We ran PBE0-D3(BJ)//ωB97X-D3(BJ) on the gas-phase ion-pair formation e⁻ + TePhCl → TePh⁺ + Cl⁻ + e⁻ (remark: not checked against measurements) and found that its thermochemical threshold at 0 K is 6.92 eV. We ran B2GP-PLYP-D3(BJ)//ωB97X-D3(BJ) on the gas-phase dissociative electron attachment e⁻ + VHEt3 → VEt3⁻ (rearranged) + H (remark: not checked against measurements) and found that its thermochemical threshold at 0 K is 1.48 eV. We ran r2SCAN-D4//ωB97X-D3(BJ) on the gas-phase dissociative ionization e⁻ + La(OH)(OEt)2 → La(OH)(OEt) + OEt⁺ (rearranged) + 2 e⁻ (remark: not checked against measurements) and found that its thermochemical threshold at 0 K is 10.80 eV. We ran B2GP-PLYP-D3(BJ)//ωB97X-D3(BJ) on the gas-phase dissociative ionization e⁻ + Hf(NMe2)(OH) → Hf(OH) + NMe2⁺ (rearranged) + 2 e⁻ (remark: not checked against measurements) and found that its thermochemical threshold at 0 K is 9.77 eV. We ran ωB97M-V//ωB97X-D3(BJ) on the gas-phase ion-pair formation e⁻ + Se(tBu)2 → Se(tBu)⁻ + tBu⁺ + e⁻ (remark: not checked against measurements) and found that its thermochemical threshold at 0 K is 7.09 eV. We ran ωB97M-V//ωB97X-D3(BJ) on the gas-phase dissociative ionization e⁻ + MoCl4(thf)2 → MoCl4(thf) + THF⁺ + 2 e⁻ (thf: tetrahydrofuran) (remark: not checked against measurements) and found that its thermochemical threshold at 0 K is 10.01 eV. When the gas-phase ion-pair formation e⁻ + SbH2(NMe2) → SbH2⁻ + NMe2⁺ (rearranged) + e⁻ is calculated with B2GP-PLYP-D3(BJ)//ωB97X-D3(BJ) (remark: not checked against measurements), the thermochemical threshold at 0 K is 6.55 eV. We ran B2GP-PLYP-D3(BJ)//ωB97X-D3(BJ) on the gas-phase ion-pair formation e⁻ + SeCl(OSiMe3) → SeCl⁻ + OSiMe3⁺ (rearranged) + e⁻ (remark: not checked against measurements) and found that its thermochemical threshold at 0 K is 6.43 eV. When the gas-phase dissociative electron attachment e⁻ + RhCp(CO)(thf) → RhCp(thf)⁻ (as loosely held pieces) + CO (thf: tetrahydrofuran) is calculated with PBE0-D3(BJ)//ωB97X-D3(BJ) (remark: not checked against measurements; a ground state's spin is unsure), the thermochemical threshold at 0 K is 2.08 eV. We ran CCSD(T)//ωB97X-D3(BJ) on the gas-phase dissociative ionization e⁻ + SiF(OMe)3 → Si(OMe)3⁺ + F + 2 e⁻ (remark: not checked against measurements) and found that its thermochemical threshold at 0 K is 13.14 eV. We ran r2SCAN-D4//ωB97X-D3(BJ) on the gas-phase dissociative electron attachment e⁻ + MgCpPh → MgCp⁻ + Ph (remark: not checked against measurements) and found that its thermochemical threshold at 0 K is 2.11 eV. When the gas-phase dissociative electron attachment e⁻ + GaMe2(SiCl3) → GaMe(SiCl3)⁻ + CH3 is calculated with CCSD(T)//ωB97X-D3(BJ) (remark: not checked against measurements), the thermochemical threshold at 0 K is 0.86 eV. When the gas-phase dissociative ionization e⁻ + GaMe3(OMe2) → GaMe2(OMe2) + CH3⁺ + 2 e⁻ is calculated with CCSD(T)//ωB97X-D3(BJ) (remark: not checked against measurements), the thermochemical threshold at 0 K is 13.18 eV. When the gas-phase dissociative ionization e⁻ + GeCl2(SMe2) → GeCl2⁺ + Me2S + 2 e⁻ is calculated with CCSD(T)//ωB97X-D3(BJ) (remark: not checked against measurements), the thermochemical threshold at 0 K is 10.94 eV. We ran CCSD(T)//ωB97X-D3(BJ) on the gas-phase dissociative ionization e⁻ + Mo(NMe2)2 → Mo(NMe2) + NMe2⁺ (rearranged) + 2 e⁻ (remark: not checked against measurements) and found that its thermochemical threshold at 0 K is 9.09 eV. We ran B2GP-PLYP-D3(BJ)//ωB97X-D3(BJ) on the gas-phase dissociative ionization e⁻ + In(NH2)(NHtBu)2 → In(NHtBu)2 + NH2⁺ + 2 e⁻ (remark: not checked against measurements) and found that its thermochemical threshold at 0 K is 14.07 eV. When the gas-phase EI fragmentation e⁻ + GaH2{N(SiMe3)2} → GaH2⁺ + •N(SiMe3)2 + 2 e⁻ (hmds: bis(trimethylsilyl)amido) is calculated with r2SCAN-D4//ωB97X-D3(BJ) (remark: not checked against measurements), the thermochemical threshold at 0 K is 11.03 eV. We ran CCSD(T)//ωB97X-D3(BJ) on the gas-phase dissociative electron attachment e⁻ + ScEt2(OH) → ScEt(OH)⁻ + C2H5 (remark: not checked against measurements) and found that its thermochemical threshold at 0 K is 2.02 eV. We ran ωB97M-V//ωB97X-D3(BJ) on the gas-phase dissociative ionization e⁻ + BPhCl2 → BPhCl⁺ + Cl + 2 e⁻ (remark: not checked against measurements) and found that its thermochemical threshold at 0 K is 11.53 eV. When the gas-phase dissociative ionization e⁻ + NbF5(PMe3) → NbF5⁺ + PMe3 + 2 e⁻ is calculated with ωB97M-V//ωB97X-D3(BJ) (remark: not checked against measurements), the thermochemical threshold at 0 K is 14.36 eV. When the AsCl2⁻ channel of dissociative electron attachment to gaseous AsCl2(hmds), with loss of neutral hmds (hmds: bis(trimethylsilyl)amido) is calculated with B2GP-PLYP-D3(BJ)//ωB97X-D3(BJ) (remark: not checked against measurements; a ground state's spin is unsure), the thermochemical threshold at 0 K is 1.63 eV. When the gas-phase dissociative electron attachment e⁻ + NbCl4(SMe) → NbCl4⁻ + SMe is calculated with CCSD(T)//ωB97X-D3(BJ) (remark: not checked against measurements; a large triples correction), the thermochemical threshold at 0 K is -0.42 eV. We ran CCSD(T)//ωB97X-D3(BJ) on the gas-phase DI channel e⁻ + CoI(CO)3 → 2e⁻ + Co(CO)3⁺ + I (remark: not checked against measurements; some of this molecule's thresholds have a large triples correction; a ground state's spin is unsure) and found that its thermochemical threshold at 0 K is 9.68 eV. When the gas-phase dissociative electron attachment e⁻ + BMe2(tBu) → BMe2⁻ + tBu is calculated with PBE0-D3(BJ)//ωB97X-D3(BJ) (remark: not checked against measurements), the thermochemical threshold at 0 K is 3.85 eV.